With r2SCAN, we obtain for RuTa₂Hf₃N₆ [P3m1] a D(E) averaged from about 0.4 eV below to about 0.4 eV above E_F of 0.284 states/eV per atom.
With HLE17, we obtain for CuNi₄Se₈ [F4̄3m] a D(E) averaged from about 0.4 eV below to about 0.4 eV above E_F of 0.627 states/eV per atom.
Calculations on Nb₃ZrSe₈ [R3̄m] with rev-vdW-DF2 yield a D(E) averaged from about 0.4 eV below to about 0.4 eV above E_F of 0.530 states/eV per atom.
With WC, we obtain for NbIrSi [Pnma] a D(E) averaged from about 0.4 eV below to about 0.4 eV above E_F of 0.397 states/eV per atom.
With r2SCAN, we obtain for NiAg2Cu2Ir2 [P1] (Cm order with 82% unlike pairs) a D(E) averaged from about 0.4 eV below to about 0.4 eV above E_F of 1.066 states/eV per atom.
Calculations on Cu3Mo13 [Amm2] (on the lattice of Ti3Mo13) with PBEsol yield a D(E) averaged from about 0.4 eV below to about 0.4 eV above E_F of 0.848 states/eV per atom.
Calculations on Ta5VRhNi [P1] (P1 order with 58% unlike pairs) with HISS yield a D(E) averaged from about 0.4 eV below to about 0.4 eV above E_F of 0.558 states/eV per atom.
Calculations on NiIn5 [I4/mcm] (-0.75% biaxial strain in the (001) plane) with r2SCAN yield a D(E) averaged from about 0.4 eV below to about 0.4 eV above E_F of 0.332 states/eV per atom, an elastic strain energy of 0.593 meV per atom and an avg. in-plane stress (+ = tension) of -0.435 GPa.
With LAK, we obtain for Al₁₂Mn [Im3̄] (at 20 GPa) a D(E) averaged from about 0.4 eV below to about 0.4 eV above E_F of 0.203 states/eV per atom.
With r2SCAN, we obtain for Fe2GaC [P-6m2] (-2% biaxial strain in the (10-10) plane) (remark: doubtful) a D(E) averaged from about 0.4 eV below to about 0.4 eV above E_F of 0.469 states/eV per atom, a maximum site-projected spin moment of 1.571 μB, an elastic strain energy of 9.756 meV per atom and an avg. in-plane stress (+ = tension) of -7.609 GPa.
With PBEsol, we obtain for CdZr₄C₃ [P6₃/mmc] a D(E) averaged from about 0.4 eV below to about 0.4 eV above E_F of 0.398 states/eV per atom.
Calculations on SnNi₃Pt₄ [I4/mmm] (spins alternating (100) planes) with HSE06 yield a D(E) averaged from about 0.4 eV below to about 0.4 eV above E_F of 0.389 states/eV per atom and a maximum site-projected spin moment of 1.307 μB.
Calculations on Mn₃Si₄ [I4/mmm] (no spin) with LDA yield a D(E) averaged from about 0.4 eV below to about 0.4 eV above E_F of 0.642 states/eV per atom.
With PBEsol, we obtain for Pt₇CoGe₄ [Pm] (+3% biaxial strain in the (001) plane, other dimensions held) a D(E) averaged from about 0.4 eV below to about 0.4 eV above E_F of 0.429 states/eV per atom and an avg. in-plane stress (+ = tension) of 10.69 GPa.
With HSE06, we obtain for WSi₂ [Pnma] (-1.6% biaxial strain in the (001) plane) a D(E) averaged from about 0.4 eV below to about 0.4 eV above E_F of 0.070 states/eV per atom, an elastic strain energy of 11.21 meV per atom and an avg. in-plane stress (+ = tension) of -8.217 GPa.
Calculations on WIrO₄ [I4₁md] with r2SCAN yield a D(E) averaged from about 0.4 eV below to about 0.4 eV above E_F of 0.457 states/eV per atom.
With r2SCAN, we obtain for Ni₂PtCoSi₄ [Amm2] (Amm2 order with 60% unlike pairs) a D(E) averaged from about 0.4 eV below to about 0.4 eV above E_F of 0.339 states/eV per atom and a ΔE relative to the I4mm ordered structure (100% unlike pairs) of -0.034 meV per atom.
Calculations on GaRuC [P2₁/m] with mBEEF yield a D(E) averaged from about 0.4 eV below to about 0.4 eV above E_F of 0.414 states/eV per atom.
Calculations on PtSSe [R3̄m] (R-3m order with 38% unlike pairs) with rev-vdW-DF2 yield a D(E) averaged from about 0.4 eV below to about 0.4 eV above E_F of 0.234 states/eV per atom and a ΔE relative to the R3̄m ordered structure (25% unlike pairs) of 4.566 meV per atom.
Calculations on Cd₃Pd₄ [R3̄] with r2SCAN yield a D(E) averaged from about 0.4 eV below to about 0.4 eV above E_F of 0.346 states/eV per atom.
With r2SCAN+D3(BJ), we obtain for Mo2Re2S7Se [P3m1] (at 2 GPa) a D(E) averaged from about 0.4 eV below to about 0.4 eV above E_F of 0.472 states/eV per atom.
Calculations on ordered ZnSn₀.₅Ge₀.₅As₂ [Ama2] with r2SCAN yield a D(E) averaged from about 0.4 eV below to about 0.4 eV above E_F of 0.099 states/eV per atom and a relative energy vs. I4̄ ordering of 37.81 meV per atom.
With PBEsol, we obtain for RuIrO4 [Pmn21] (+2.4% biaxial strain in the (001) plane, other dimensions held) a D(E) averaged from about 0.4 eV below to about 0.4 eV above E_F of 0.556 states/eV per atom, an elastic strain energy of 23.71 meV per atom and an avg. in-plane stress (+ = tension) of 14.85 GPa.
Calculations on ordered PdTe₀.₅Se₁.₅ [Pc] (-0.75% biaxial strain in the (010) plane) with rev-vdW-DF2 yield a D(E) averaged from about 0.4 eV below to about 0.4 eV above E_F of 0.582 states/eV per atom, an elastic strain energy of 0.680 meV per atom and an avg. in-plane stress (+ = tension) of -0.617 GPa.